a calculation of effective masses (r2SCAN on HSE06's structure, without spin-orbit coupling) gives F5 Ga3 O8 Se2 (C2/c) an energy separation between the CBM and the opposite-spin conduction band edge of 0.00 eV, an energy separation to the next conduction band at the CBM of 0.96 eV, a minimum energy spacing between the highest and second-highest valence bands near the band edge of 0.00 eV, a smallest principal effective mass of holes of 4.04 m_0, an abs(Ev↑ − Ev↓) of 0.00 eV and a splitting between the top two valence bands at the VBM of 0.02 eV.
a calculation of effective masses (r2SCAN on HSE06's structure, without spin-orbit coupling) gives Zn5Se3Cl4 (C2/m) an energy separation between the CBM and the opposite-spin conduction band edge of 0.00 eV, an energy separation to the next conduction band at the CBM of 0.45 eV, a minimum energy spacing between the highest and second-highest valence bands near the band edge of 0.09 eV, a smallest principal effective mass of holes of 0.27 m_0, an abs(Ev↑ − Ev↓) of 0.00 eV and a splitting between the top two valence bands at the VBM of 0.13 eV.
a calculation of effective masses (r2SCAN on HSE06+D3's structure, without spin-orbit coupling) gives tellurite (TeO2) an energy separation between the CBM and the opposite-spin conduction band edge of 0.00 eV, an energy separation to the next conduction band at the CBM of 0.54 eV, a minimum energy spacing between the highest and second-highest valence bands near the band edge of 0.02 eV, a smallest principal effective mass of holes of 0.84 m_0, a hole effective mass in the heaviest direction of 2.56 m_0 and an abs(Ev↑ − Ev↓) of 0.00 eV.
a calculation of effective masses (r2SCAN on HSE06's structure, without spin-orbit coupling) predicts that Ge2ON2 (Imm2) has an energy separation between the CBM and the opposite-spin conduction band edge of 0.00 eV, an energy separation to the next conduction band at the CBM of 1.59 eV, a minimum energy spacing between the highest and second-highest valence bands near the band edge of 0.72 eV, a smallest principal effective mass of holes of 0.82 m_0, a hole effective mass in the heaviest direction of 3.84 m_0 and an abs(Ev↑ − Ev↓) of 0.00 eV.
a calculation of effective masses (r2SCAN on HSE06's structure, without spin-orbit coupling) gives Ge1 Li1 N1 O3 Zn2 (Pmn2_1) an energy separation between the CBM and the opposite-spin conduction band edge of 0.00 eV, an energy separation to the next conduction band at the CBM of 3.67 eV, a minimum energy spacing between the highest and second-highest valence bands near the band edge of 0.00 eV, a smallest principal effective mass of holes of 1.14 m_0, a hole effective mass in the heaviest direction of 5.43 m_0 and an abs(Ev↑ − Ev↓) of 0.00 eV.
a calculation of effective masses (r2SCAN on HSE06's structure, without spin-orbit coupling) gives β-LiGaO2 an energy separation between the CBM and the opposite-spin conduction band edge of 0.00 eV, an energy separation to the next conduction band at the CBM of 3.43 eV, a minimum energy spacing between the highest and second-highest valence bands near the band edge of 0.01 eV, a smallest principal effective mass of holes of 0.95 m_0, a hole effective mass in the heaviest direction of 4.30 m_0 and an abs(Ev↑ − Ev↓) of 0.00 eV.